First-principles data

harmonic transition-state theory on r²SCAN+rVV10//rev-vdW-DF2 run on surface reaction Al(N(CH3)2)2F(ads) → Al(N(CH3)2)F(ads) + N(CH3)2(ads) on Al3Ta(110) with Al termination (remark: the same calculation in rev-vdW-DF2 missed its lab check on barriers) finished: log10 of the forward rate constant in s⁻¹ (200 °C) = 2.0, log10 of the forward rate constant in s⁻¹ (300 °C) = 4.0, log10 of the forward rate constant in s⁻¹ (400 °C) = 5.4, log10 of the backward rate constant in s⁻¹ (300 °C, per site at unit coverages) = 7.9, log10 of the reaction probability per collision from the gas (300 °C) = 0.0
r²SCAN run on B20 CoSi(001) / about 10 Å of melt-quenched TiN / B20 CoSi(001) junction, lowest-energy of 3 small samples, layers listed bottom to top, close-packed rows parallel (remark: a learned potential made the glass; the film is partly ordered) finished: net Bader charge per area of the lower CoSi = -1.5 e/nm², net Bader charge per area of the TiN = 4.1 e/nm², net Bader charge per area of the upper CoSi = -2.6 e/nm²
r²SCAN+rVV10 run on TiCl4 adsorbed on Si0.5Ge0.5(100) with OH on the Si and H on the Ge of each dimer, on alternate sides of the row, adsorbed as the whole molecule, 0.82 per square nanometre (remark: one random arrangement of the alloy) finished: deformation energy of the surface = 0.14 eV, deformation energy of the adsorbate = 0.46 eV, interaction energy of the deformed adsorbate and surface = -1.49 eV, nonlocal dispersion term of the adsorption energy = -0.38 eV, zero-point energy change on adsorption = 0.02 eV, highest harmonic wavenumber of the adsorbate = 462 cm-1
ωB97M-V without VV10//ωB97X-D3(BJ) run on gaseous WO2F, name: fluorodioxotungsten finished: dipole moment = 2.23 D
r²SCAN on HSE06 geometries run on anatase TiO2, pair made of a vacancy on the oxygen sublattice and an aluminum dopant on a titanium site (V(O)–Al(Ti)), charge +2, spin 1/2, about C1 symmetry, nucleus: Ti with 6 O at 1.82 to 2.11 Å, 2.11 Å from the atom with the most spin (remark: the defect's images may have set the spin's place; in a test radical the isotropic part was over 25% off the all-electron value) finished: isotropic ⁴⁷Ti hyperfine coupling a = 3.99 MHz, axial ⁴⁷Ti hyperfine coupling b (A∥ = a + 2b) = -0.20 MHz
r²SCAN+rVV10 run on clean m-WO3(001), etch step NF3(g) → 2 F (each on 1 W) + NF (on 1 O) (NF3 breaking its N-F bond), 1.08 nm² surface cell (remark: not checked against measurements) finished: adsorption energy before reaction (negative if bound) = -0.51 eV, reaction energy (from the separated reactants to the product) = -2.22 eV
HSE06 run on polar orthorhombic (Pca21) Hf0.25Zr0.75O2 with Ge on 3.12% of the cation sites, stress-free, one quasi-random Zr24Hf7GeO64 cell, single domain, axis 1 the long one and 3 along the polarization as counted from fluorite (remark: not checked against measurements) finished: piezoelectric constant d33 = -1.8 pm/V, piezoelectric constant d31 = -6.0 pm/V, piezoelectric constant d32 = -2.0 pm/V, piezoelectric constant d15 = -5.9 pm/V, piezoelectric constant d24 = 8.6 pm/V, piezoelectric constant d33,f of a clamped film (along c) = -3.78 pm/V
HSE06 run on tetragonal P42/nmc ZrO2 with La and V substituting 6.25% and 6.25% of the cations, respectively, zero stress, one Zr28La2V2O64 special quasirandom structure (SQS) (remark: not checked against measurements; the tetragonal cell is distorted, and is tetragonal only on average) finished: theoretical band gap (counting any defect levels) = 4.26 eV
r²SCAN+rVV10 run on AlMe2Cl adsorbed on bare amorphous HfO2, coverage 0.84 per nm², intact (remark: one small patch, and a learned potential made the glass) finished: shortest bond from adsorbate Cl to surface Hf = 2.52 Å, shortest bond from adsorbate Al to surface O = 1.79 Å, largest change in Al-Cl bond length on adsorption = 0.310 Å, largest change in Al-C bond length on adsorption = 0.019 Å
LAK on r²SCAN geometries run on amorphous multicomponent oxide with In, Ga and Zn cations in a mole ratio of 5:1:6, In atom (neighbours O at 2.05, 2.09 and 2.22 Å; nearest metal Zn at 3.09 Å; 2.04 Å from the defect) with the most spin in its sphere at an O vacancy (charge +1; the missing O was bonded to 1 In and 3 Zn; nearest metals In at 2.0 Å, Zn at 2.4 Å, Zn at 2.5 Å, Zn at 2.7 Å and Zn at 3.7 Å) (remark: a learned potential made the glass; this form is never the stable one in HSE06) finished: net s spin on the atom (in its PAW sphere) = 0.157 electrons, net p spin on the atom (in its PAW sphere) = 0.114 electrons, net d spin on the atom (in its PAW sphere) = -0.009 electrons
ωB97M-V/SMD//B3LYP-D4 with no outer waters run on ligand exchange [Pb(H2O)6]²⁺ + CH2N5⁻ ⇄ [Pb(CH2N5)(H2O)4]⁺ + 2 H2O in aqueous medium, ligand, in any protonation state: 5-aminotetrazolate (remark: this method missed its lab check; the method's mean absolute error on like measurements is 8.1 log units) finished: log10 of the binding constant at 25 °C = 5.2, standard Gibbs energy of reaction at 25 °C = -29.6 kJ/mol
ωB97M-V//ωB97X-D3(BJ) run on the gas-phase dissociative ionization e⁻ + TaCl4(dmae) → TaCl4 + dmae⁺ (rearranged) + 2 e⁻, dmae: 2-dimethylaminoethoxo (remark: not checked against measurements) finished: thermochemical threshold energy at 0 K = 9.73 eV